Relaxed structures from a DFT study of As on O's site in Zn2SnO4 (P4122)

They can include metastable forms and reference structures, such as a clean host or a free molecule. Learned potentials proposed many of the starting structures, and made any amorphous part.

A periodic cell (AsO63Sn16Zn32, charge +1), relaxed in DD-RSH-CAM with forces of up to 0.12 eV/Å left:
112
Lattice="6.133 6.133 -8.6148 6.133 -6.133 -8.6148 -6.133 6.133 -8.6148" pbc="T T T"
Zn 4.752 6.111 -23.745
O 4.462 5.999 -21.752
O 4.532 3.182 -21.64
O 7.791 3.131 -21.461
Zn 6.118 4.782 -21.516
Zn 4.034 7.69 -20.857
O 6.234 4.381 -19.502
O 2.937 4.55 -19.533
Sn 7.603 2.965 -19.428
O 6.222 1.511 -19.328
O 9.077 1.545 -19.264
O 2.93 1.614 -19.275
O 2.754 7.753 -19.342
Zn 4.611 4.468 -18.46
O 4.85 6.555 -17.789
O 7.718 2.917 -17.354
O 1.571 0.113 -17.275
O 1.592 2.966 -17.332
O 1.727 6.239 -17.286
Sn 3.127 7.682 -17.319
O 1.608 9.089 -17.338
O 4.532 0.123 -17.168
O 7.705 0.09 -17.249
O 10.676 0.099 -17.169
Zn 6.123 1.397 -17.238
Sn 3.05 1.477 -17.224
Sn 9.183 1.451 -17.21
Zn 0.083 7.51 -17.201
O 4.512 2.986 -17.135
Zn 7.687 4.531 -16.125
Zn 1.564 4.611 -16.141
O 3.302 7.649 -15.257
O 3.186 1.636 -15.181
O 9.309 1.635 -15.175
Zn 4.718 0.03 -15.075
O -0.106 1.598 -15.134
O 6.009 1.623 -15.147
Sn -1.453 3.099 -15.114
Sn 4.656 3.111 -15.087
O 5.986 4.633 -15.058
O -0.037 7.696 -15.127
Sn -1.4 9.188 -15.055
O 6.038 -1.556 -15.014
O -0.072 4.559 -15.018
Zn -1.368 6.134 -15.048
O -0.066 10.682 -15.014
O 3.205 4.59 -14.941
Zn 4.69 6.189 -14.823
Zn 1.528 1.539 -13.999
Zn 7.622 1.559 -14.04
Zn 1.587 7.626 -14.011
O -1.661 3.242 -13.09
O 4.539 -2.939 -13.029
Sn 9.159 -1.497 -12.984
O 4.536 -0.094 -12.98
O 4.529 3.2 -13.026
O -1.589 6.037 -12.962
Sn 3.059 -1.473 -12.947
Zn 6.116 -1.377 -12.916
O 1.593 -0.117 -12.907
O 7.71 -0.076 -12.903
Sn 3.033 4.625 -12.866
Zn -0.017 4.723 -12.889
Zn 6.11 4.731 -12.9
O 1.583 6.008 -12.864
O 4.516 6.013 -12.856
O 7.7 -2.936 -12.817
O 7.682 3.219 -12.834
O 1.556 3.154 -12.746
Zn 4.561 1.537 -11.845
Zn -1.539 7.671 -11.842
O 2.958 -1.643 -10.88
O -3.244 4.548 -10.886
Sn 7.589 -3.047 -10.762
O 6.238 -1.557 -10.824
Zn 7.506 0.027 -10.787
Sn 7.492 3.108 -10.771
O 2.894 4.494 -10.816
O 0.075 4.589 -10.791
O 6.176 4.597 -10.805
O 6.231 -4.529 -10.705
Zn 1.635 -0.162 -10.659
As -0.371 1.106 -10.736
O 6.168 1.593 -10.697
Sn 1.402 3.063 -10.654
Zn 1.4 6.101 -10.737
O 2.948 1.577 -10.618
Zn 4.619 -1.556 -9.688
Zn -1.579 4.637 -9.711
Zn 4.558 4.589 -9.658
Zn 6.127 -4.72 -8.614
O 1.705 0.066 -8.556
O 4.647 0.072 -8.558
Sn 3.188 1.445 -8.595
O 1.655 2.904 -8.599
O 4.533 -3.202 -8.53
O 4.604 2.933 -8.49
O -1.583 3.01 -8.49
Zn 0.297 1.416 -8.226
Zn -4.588 4.607 -7.541
Zn 1.554 4.61 -7.505
O 3.262 1.571 -6.541
Sn -1.454 3.105 -6.455
O 3.194 -1.568 -6.372
O -0.102 1.582 -6.367
O -2.936 4.531 -6.371
O 3.195 4.472 -6.395
Zn 1.629 1.551 -5.329
Sn 3.033 -1.424 -4.324
O 1.547 -0.082 -4.25
Zn -1.536 1.562 -3.191
Zn 1.395 0.019 -2.14

A periodic cell (AsO63Sn16Zn32, net moment 1 μB), relaxed in DD-RSH-CAM with forces of up to 0.12 eV/Å left:
112
Lattice="6.133 6.133 -8.6148 6.133 -6.133 -8.6148 -6.133 6.133 -8.6148" pbc="T T T"
Zn 4.746 6.128 -23.726
O 6.065 4.572 -23.616
O 4.466 6.009 -21.713
O 4.543 3.207 -21.624
Zn 6.119 4.8 -21.488
O 7.748 3.203 -21.433
Zn 4.036 7.695 -20.833
O 2.933 4.546 -19.509
Sn 7.586 3.029 -19.398
O 6.251 4.508 -19.427
O 2.922 1.599 -19.278
O 6.218 1.569 -19.331
O 9.073 1.584 -19.273
O 2.775 7.71 -19.294
Zn 4.598 4.604 -18.316
O 1.572 0.102 -17.277
O 7.717 0.098 -17.265
O 1.589 2.949 -17.328
O 7.728 2.923 -17.34
O 1.584 6.235 -17.269
O 1.591 9.079 -17.326
O 4.539 0.094 -17.184
O 10.69 0.105 -17.168
Zn 0.005 1.416 -17.224
Zn 6.121 1.388 -17.241
Sn 3.06 1.461 -17.226
Sn 9.196 1.456 -17.219
Zn 0.03 7.546 -17.208
Sn 3.078 7.591 -17.242
O 4.531 2.94 -17.132
O 4.513 6.183 -17.095
Zn 7.695 4.526 -16.11
Zn 1.556 4.605 -16.144
O 3.19 1.605 -15.179
O 9.317 1.632 -15.176
O 3.204 7.745 -15.18
Zn 4.72 0.006 -15.085
O -0.101 1.605 -15.122
O 6.018 1.584 -15.145
Sn -1.452 3.106 -15.111
Sn 4.668 3.078 -15.085
Zn -1.375 6.153 -15.055
O -0.067 7.724 -15.108
O 3.202 -1.579 -14.983
O -0.08 4.573 -15.018
O 3.203 4.554 -14.968
O 6.037 4.558 -15.023
Zn 4.677 6.133 -15.038
Sn -1.416 9.214 -15.048
Zn 1.534 1.578 -13.973
Zn 7.627 1.556 -14.035
Zn 1.565 7.693 -13.996
O -1.664 3.254 -13.094
O 4.542 -2.923 -13.036
Sn 9.159 -1.493 -12.954
O 4.549 -0.086 -12.979
O 4.55 3.217 -13.033
O -1.58 6.055 -12.961
O 4.554 6.059 -12.964
Sn 3.067 -1.454 -12.944
Zn 6.119 -1.389 -12.928
O 1.6 -0.081 -12.85
O 7.707 -0.077 -12.894
Zn 0.009 4.747 -12.9
Sn 3.072 4.699 -12.921
Zn 6.124 4.744 -12.93
O 1.596 6.067 -12.87
O 7.698 -2.94 -12.818
O 7.721 3.201 -12.821
O 1.632 3.254 -12.837
Zn 4.584 1.559 -11.858
Zn -1.546 7.688 -11.837
O 2.97 -1.623 -10.871
O -3.22 4.543 -10.885
O 2.964 4.559 -10.857
Sn 7.591 -3.05 -10.759
O 6.227 -1.566 -10.824
Zn 7.486 0.019 -10.768
As -0.246 1.392 -10.808
Sn 7.528 3.097 -10.757
O 0.119 4.642 -10.804
O 6.204 4.593 -10.821
Zn 1.411 6.161 -10.77
O 6.224 -4.533 -10.712
O 6.181 1.603 -10.711
Sn 1.509 3.127 -10.736
Zn 1.65 -0.126 -10.631
O 3.002 1.581 -10.622
Zn 4.619 -1.527 -9.673
Zn -1.542 4.594 -9.718
Zn 4.597 4.596 -9.665
O 1.663 2.937 -8.662
O 1.713 0.042 -8.556
Sn 3.136 1.483 -8.583
O 4.54 -3.19 -8.528
O 4.604 0.1 -8.546
O -1.616 2.947 -8.516
O 4.595 2.955 -8.482
Zn 0.123 1.238 -8.382
Zn -4.584 4.594 -7.537
Zn 1.552 4.588 -7.532
O -0.094 1.578 -6.457
O 3.243 1.599 -6.534
Sn -1.458 3.081 -6.475
O 3.203 -1.556 -6.371
O 3.19 4.5 -6.376
O -0.097 4.56 -6.417
Zn 1.578 1.555 -5.375
Sn 3.046 -1.414 -4.322
O 1.561 -0.073 -4.257
Zn -1.537 1.567 -3.23
Zn 1.398 0.02 -2.149

A periodic cell (AsO63Sn16Zn32, charge -1), relaxed in DD-RSH-CAM with forces of up to 0.12 eV/Å left:
112
Lattice="6.133 6.133 -8.6148 6.133 -6.133 -8.6148 -6.133 6.133 -8.6148" pbc="T T T"
Zn 4.746 6.121 -23.729
O 6.066 4.567 -23.616
O 4.455 6.011 -21.723
O 4.531 3.195 -21.624
Zn 6.116 4.855 -21.47
O 7.774 3.172 -21.431
Zn 4.14 7.693 -20.764
O 6.208 4.447 -19.452
O 2.921 4.535 -19.515
Sn 7.586 3.029 -19.405
O 2.924 1.592 -19.279
O 6.228 1.551 -19.333
O 9.083 1.585 -19.278
O 2.767 7.699 -19.304
Zn 4.594 4.595 -18.318
O 1.574 0.092 -17.278
O 7.723 0.103 -17.261
O 1.594 2.937 -17.334
O 7.731 2.92 -17.349
O 1.579 6.233 -17.273
Sn 3.086 7.586 -17.258
O 1.571 9.068 -17.332
O 4.544 0.088 -17.19
O 10.688 0.102 -17.176
Zn 0.009 1.405 -17.224
Sn 3.065 1.447 -17.226
Zn 6.123 1.38 -17.247
Sn 9.198 1.459 -17.227
Zn 0.038 7.55 -17.204
O 4.536 2.92 -17.134
O 4.451 6.122 -17.065
Zn 1.564 4.606 -16.151
Zn 7.702 4.534 -16.125
O 3.197 1.599 -15.183
O 9.32 1.63 -15.187
O 3.208 7.727 -15.18
Zn 4.723 -0.007 -15.091
O -0.1 1.601 -15.133
O 6.028 1.574 -15.141
Sn -1.448 3.1 -15.109
Sn 4.673 3.068 -15.09
Zn -1.37 6.148 -15.057
O -0.059 7.715 -15.092
O 3.214 -1.587 -14.981
O 3.2 4.531 -14.966
O 6.043 4.544 -15.029
O -0.076 4.565 -15.023
Zn 4.671 6.12 -15.046
Sn -1.404 9.206 -15.042
Zn 7.644 1.548 -14.026
Zn 1.529 1.572 -13.959
Zn 1.58 7.679 -13.997
O -1.657 3.248 -13.094
O 4.557 -2.94 -13.039
Sn 3.077 -1.474 -12.95
Sn 9.162 -1.496 -12.957
O 1.627 -0.126 -12.958
O 4.562 -0.104 -12.983
O 4.562 3.208 -13.039
O -1.58 6.045 -12.962
O 4.559 6.046 -12.97
Zn 6.124 -1.4 -12.936
O 7.702 -0.095 -12.9
Zn 0.016 4.737 -12.896
Sn 3.076 4.683 -12.922
Zn 6.128 4.73 -12.94
O 1.607 6.057 -12.875
O 7.699 -2.951 -12.821
O 7.717 3.2 -12.825
O 1.633 3.254 -12.849
Zn 4.593 1.545 -11.866
Zn -1.536 7.681 -11.839
O 2.954 -1.606 -10.879
O -3.227 4.54 -10.891
O 2.963 4.554 -10.867
Sn 7.586 -3.062 -10.762
O 6.222 -1.58 -10.825
Zn 7.486 0.013 -10.769
Sn 7.53 3.086 -10.76
O 6.203 4.585 -10.825
O 0.119 4.658 -10.816
Zn 1.425 6.148 -10.772
O 6.226 -4.547 -10.714
Zn 1.617 -0.084 -10.706
As -0.207 1.378 -10.745
O 6.186 1.595 -10.723
Sn 1.493 3.108 -10.729
O 3.06 1.606 -10.618
Zn 4.603 -1.52 -9.677
Zn -1.529 4.566 -9.725
Zn 4.587 4.577 -9.666
O 1.752 2.983 -8.658
Sn 3.147 1.478 -8.588
O 4.541 -3.191 -8.529
O 1.736 0.043 -8.547
O 4.62 0.096 -8.541
O 4.628 2.947 -8.474
O -1.723 3.015 -8.476
Zn 0.104 1.228 -8.431
Zn -4.573 4.578 -7.531
Zn 1.566 4.59 -7.533
O -0.091 1.573 -6.493
O 3.257 1.593 -6.531
Sn -1.458 3.072 -6.481
O 3.207 -1.567 -6.37
O -0.087 4.549 -6.419
O 3.201 4.497 -6.375
Zn 1.579 1.547 -5.4
Sn 3.047 -1.425 -4.324
O 1.563 -0.079 -4.268
Zn -1.534 1.55 -3.236
Zn 1.402 0.007 -2.153

A periodic cell (AsO63Sn16Zn32, charge +1, net moment 2 μB), relaxed in DD-RSH-CAM with forces of up to 0.14 eV/Å left:
112
Lattice="6.133 6.133 -8.6148 6.133 -6.133 -8.6148 -6.133 6.133 -8.6148" pbc="T T T"
Zn 4.751 6.111 -23.74
O 6.069 4.555 -23.623
O 4.477 5.983 -21.725
O 4.551 3.187 -21.626
Zn 6.136 4.776 -21.516
O 7.742 3.205 -21.432
Zn 3.848 7.63 -20.93
O 2.942 4.533 -19.514
Sn 7.588 3.047 -19.394
O 6.273 4.579 -19.425
O 2.925 1.592 -19.281
O 6.22 1.581 -19.335
O 9.066 1.587 -19.279
O 2.773 7.7 -19.289
Zn 4.596 4.587 -18.325
O 1.576 0.096 -17.279
O 7.713 0.092 -17.278
O 1.594 2.939 -17.331
O 7.729 2.932 -17.345
O 1.608 6.221 -17.264
O 1.605 9.071 -17.322
O 4.545 0.092 -17.191
O 10.688 0.102 -17.168
Zn 0.008 1.408 -17.226
Zn 6.121 1.394 -17.246
Sn 3.064 1.454 -17.23
Sn 9.194 1.453 -17.228
O 4.597 6.248 -17.188
Zn 0.039 7.522 -17.202
Sn 3.082 7.591 -17.24
O 4.532 2.943 -17.139
Zn 1.553 4.588 -16.145
Zn 7.692 4.553 -16.135
O 3.195 1.607 -15.184
O 6.013 1.583 -15.157
O 9.317 1.617 -15.179
O 3.224 7.725 -15.185
Zn 4.721 0.002 -15.092
O -0.096 1.592 -15.121
Sn -1.451 3.088 -15.108
Sn 4.67 3.082 -15.094
O -0.062 7.703 -15.107
Sn -1.408 9.194 -15.05
O 3.206 -1.588 -14.982
O -0.075 4.548 -15.002
O 3.209 4.561 -14.976
O 6.039 4.563 -15.036
Zn -1.366 6.131 -15.041
Zn 4.701 6.134 -15.05
Zn 7.61 1.55 -14.062
Zn 1.544 1.565 -13.993
Zn 1.571 7.677 -13.992
O -1.665 3.198 -13.077
O 4.542 -2.926 -13.029
Sn 9.166 -1.517 -12.96
O 4.556 -0.089 -12.983
O 4.554 3.212 -13.039
O 4.561 6.056 -12.968
Sn 3.077 -1.459 -12.943
Zn 6.131 -1.383 -12.925
O 7.742 -0.069 -12.891
Zn 0.018 4.722 -12.9
Sn 3.087 4.7 -12.928
Zn 6.128 4.743 -12.934
O -1.567 6.02 -12.947
O 1.594 6.045 -12.858
O 7.7 -2.945 -12.817
O 1.607 -0.077 -12.84
O 1.639 3.22 -12.793
O 7.736 3.171 -12.814
Zn 4.607 1.553 -11.87
Zn -1.549 7.668 -11.84
O 2.987 -1.628 -10.875
As -0.334 1.421 -10.918
O -3.212 4.523 -10.879
O 2.993 4.565 -10.859
Sn 7.591 -3.06 -10.758
O 6.236 -1.57 -10.828
Zn 7.491 0.006 -10.758
O 0.13 4.557 -10.798
O 6.21 4.585 -10.823
Zn 1.401 6.157 -10.772
O 6.227 -4.54 -10.712
Zn 1.698 -0.115 -10.685
O 6.18 1.594 -10.698
Sn 1.583 3.128 -10.708
Sn 7.527 3.089 -10.75
O 2.997 1.577 -10.622
Zn 4.633 -1.553 -9.676
Zn -1.549 4.591 -9.706
Zn 4.619 4.598 -9.656
O 1.645 2.911 -8.661
O 1.647 0.087 -8.634
Sn 3.146 1.454 -8.569
O 4.542 -3.203 -8.523
O 4.6 0.075 -8.543
O -1.576 2.928 -8.512
O 4.587 2.936 -8.485
Zn 0.129 1.367 -8.364
Zn -4.579 4.591 -7.542
Zn 1.552 4.598 -7.523
O 3.243 1.575 -6.531
Sn -1.454 3.078 -6.457
O 3.202 -1.57 -6.369
O -0.086 1.583 -6.434
O 3.192 4.474 -6.382
O -0.093 4.559 -6.411
Zn 1.583 1.541 -5.353
Sn 3.051 -1.439 -4.316
O 1.571 -0.094 -4.252
Zn -1.535 1.557 -3.224
Zn 1.403 0.013 -2.15

A periodic cell (AsO63Sn16Zn32, charge +3), relaxed in r2SCAN with forces of up to 0.40 eV/Å left:
112
Lattice="6.133 6.133 -8.6148 6.133 -6.133 -8.6148 -6.133 6.133 -8.6148" pbc="T T T"
Zn 4.74 6.107 -23.795
O 4.494 6.012 -21.8
O 4.574 3.217 -21.609
Zn 6.141 4.785 -21.643
O 7.658 3.249 -21.437
Zn 4.007 7.635 -20.858
O 2.891 4.562 -19.531
Sn 7.588 3.075 -19.391
O 6.046 4.856 -19.437
O 2.923 1.599 -19.297
O 9.033 1.594 -19.301
O 6.158 1.664 -19.33
O 2.809 7.733 -19.317
Zn 4.369 4.339 -18.331
O 4.765 6.297 -17.624
O 1.532 0.059 -17.298
O 7.661 0.081 -17.312
O 1.588 2.952 -17.315
O 7.678 2.984 -17.345
O 1.682 6.171 -17.284
Sn 3.094 7.612 -17.261
O 1.604 9.06 -17.303
O 4.547 0.052 -17.18
O 10.667 0.081 -17.189
Sn 3.029 1.41 -17.222
Zn 6.103 1.385 -17.233
Sn 9.171 1.455 -17.234
Zn 0.077 7.477 -17.196
O 4.536 2.898 -17.131
Zn 1.555 4.571 -16.127
O 3.189 1.59 -15.154
O 9.296 1.616 -15.178
O 3.279 7.642 -15.197
Zn 4.748 0.022 -15.087
O -0.071 1.567 -15.137
O 6.045 1.593 -15.149
Sn -1.439 3.074 -15.099
Sn 4.68 3.09 -15.067
O 6.026 4.63 -15.062
O -0.007 7.682 -15.112
Sn -1.377 9.187 -15.054
O 6.061 -1.554 -15.026
O -0.038 4.544 -14.981
O 3.217 4.597 -14.976
Zn -1.33 6.119 -15.017
O -0.032 10.705 -15.048
Zn 4.738 6.173 -14.875
Zn 1.539 1.565 -14.015
Zn 7.642 1.57 -14.034
Zn 1.582 7.655 -13.979
O 4.513 -2.938 -13.01
Sn 9.146 -1.491 -13.008
Sn 3.062 -1.442 -12.975
O 4.545 -0.057 -12.989
O -1.618 3.181 -13.023
O 4.557 3.22 -13
Zn 6.12 -1.36 -12.923
O 7.705 -0.046 -12.897
Zn -0.005 4.698 -12.89
Sn 3.062 4.696 -12.894
Zn 6.131 4.751 -12.908
O -1.546 6.039 -12.93
O 4.552 6.067 -12.885
O 7.67 -2.939 -12.846
O 1.567 -0.029 -12.781
O 1.577 3.156 -12.758
O 7.691 3.202 -12.841
O 1.552 6.057 -12.825
Zn 4.655 1.569 -11.892
Zn -1.589 7.681 -11.863
O 2.964 -1.609 -10.863
Sn 7.543 -3.07 -10.77
O 6.189 -1.554 -10.843
Zn 7.486 0.005 -10.785
Sn 7.502 3.098 -10.757
O -3.222 4.542 -10.844
O 0.058 4.465 -10.786
O 2.931 4.569 -10.816
O 6.165 4.593 -10.817
Zn 1.336 6.154 -10.767
O 6.18 -4.559 -10.701
Zn 1.905 0.024 -10.705
O 6.176 1.561 -10.682
Sn 1.531 3.09 -10.691
As -0.527 0.537 -10.634
O 3.049 1.64 -10.628
Zn -1.591 4.573 -9.691
Zn 4.585 4.593 -9.665
Zn 4.649 -1.571 -9.65
Zn 6.118 -4.74 -8.619
O 1.69 0.071 -8.62
O 1.623 2.902 -8.648
O 4.544 -3.203 -8.543
O 4.651 0.039 -8.53
Sn 3.201 1.445 -8.536
O -1.479 2.869 -8.546
O 4.623 2.937 -8.507
Zn 0.258 1.437 -8.269
Zn -4.581 4.583 -7.581
Zn 1.574 -1.566 -7.492
Zn 1.547 4.628 -7.533
O 3.266 1.556 -6.488
Sn -1.437 3.087 -6.452
O 3.216 -1.563 -6.367
O -0.065 1.561 -6.38
O -2.947 4.536 -6.407
O 3.186 4.472 -6.439
Zn 1.63 1.544 -5.319
Sn 3.054 -1.43 -4.301
O 1.557 -0.069 -4.238
Zn -1.562 1.574 -3.193
Zn 1.368 0.014 -2.155

A periodic cell (AsO63Sn16Zn32, charge +4, atomic moments summing to 0.7 μB), relaxed in r2SCAN:
112
Lattice="6.133 6.133 -8.6148 6.133 -6.133 -8.6148 -6.133 6.133 -8.6148" pbc="T T T"
Zn 4.769 6.108 -23.88
O 6.058 4.595 -23.654
O 4.58 3.253 -21.65
Zn 6.226 4.715 -21.679
O 7.69 3.256 -21.412
O 4.587 6.041 -21.013
O 3.23 4.496 -19.456
O 6.086 1.713 -19.377
Sn 7.649 3.053 -19.372
O 6.022 4.543 -19.38
O 9.039 1.56 -19.3
O 2.943 7.748 -19.274
O 3.084 1.704 -19.238
As 4.64 5.725 -19.203
Zn 4.642 3.066 -18.869
O 7.663 0.08 -17.298
O 10.677 0.072 -17.252
O 1.595 2.897 -17.291
O 7.668 2.932 -17.322
O 1.591 6.178 -17.32
O 1.606 9.059 -17.278
Sn 9.177 1.437 -17.226
Zn 0.009 7.53 -17.223
O 4.561 0.03 -17.089
Sn 3.021 1.35 -17.081
Zn 6.144 1.33 -17.054
Sn 3.076 7.588 -17.139
O 4.55 2.79 -17.009
Zn 1.581 4.576 -16.155
Zn 7.635 4.608 -16.162
O -0.099 1.521 -15.093
O 9.358 1.527 -15.146
Sn -1.443 3.063 -15.116
O -0.053 4.541 -15.069
Zn -1.356 6.099 -15.148
O -0.055 7.706 -15.127
O 3.214 7.752 -15.051
Sn -1.426 9.194 -15.117
O 9.392 -1.485 -14.997
Zn 4.774 0.033 -14.974
O 3.184 1.582 -15.045
O 6.077 1.596 -15.016
Sn 4.687 3.1 -14.998
O 3.213 4.622 -14.979
O 6.017 4.646 -15.035
O 3.197 -1.538 -14.943
O 6.111 -1.54 -14.931
Zn 4.719 6.206 -14.923
Zn 1.534 7.702 -13.962
Zn 1.516 1.578 -13.945
Zn 7.721 1.571 -13.948
O -1.584 3.288 -13.068
O -1.576 6.018 -13.103
Sn 9.159 -1.469 -12.99
O 4.532 3.262 -12.955
Zn 0.014 4.741 -12.972
O 4.561 -2.886 -12.935
Sn 3.086 -1.39 -12.887
Zn 6.124 -1.359 -12.852
O 4.579 -0.03 -12.889
Sn 3.033 4.74 -12.897
Zn 6.106 4.761 -12.882
O 4.552 6.089 -12.91
O 7.752 -2.941 -12.766
O 1.531 -0.057 -12.794
O 7.753 -0.062 -12.78
O 1.549 3.228 -12.813
O 7.7 3.212 -12.821
O 1.519 6.107 -12.822
Zn -1.567 7.58 -12.113
Zn 4.574 1.628 -11.821
Zn -1.564 1.994 -11.728
O -3.196 4.58 -10.878
O 6.262 -1.572 -10.771
O 2.894 -1.535 -10.803
Zn 1.543 0.097 -10.759
O 0.013 4.582 -10.825
O 2.898 4.601 -10.832
O 6.189 4.565 -10.807
Zn 1.32 6.146 -10.753
O 6.214 -4.601 -10.708
Sn 7.552 -3.119 -10.72
Zn 7.414 0.072 -10.748
O 0.044 1.589 -10.655
O 2.92 1.635 -10.661
O 6.18 1.616 -10.685
Sn 1.437 3.132 -10.743
Sn 7.573 3.097 -10.74
Zn 4.602 -1.548 -9.655
Zn -1.584 4.613 -9.666
Zn 4.558 4.567 -9.726
O 1.486 0.124 -8.684
O 1.587 2.986 -8.67
O -4.599 6.161 -8.678
Zn 6.114 -4.754 -8.626
O 4.547 -3.224 -8.561
O 4.555 0.082 -8.573
Sn 3.062 1.459 -8.592
Zn 0.063 1.588 -8.513
O 4.552 2.942 -8.539
O -1.531 2.968 -8.475
Zn -4.547 4.558 -7.53
Zn 1.528 4.625 -7.527
O -0.089 1.585 -6.487
O 3.181 1.627 -6.531
O 3.167 -1.601 -6.429
Sn -1.436 3.126 -6.395
Zn 1.543 1.548 -5.376
Sn 3.009 -1.421 -4.367
O 1.551 -0.028 -4.222
Zn -1.554 1.567 -3.203
Zn 1.361 -0.041 -2.138
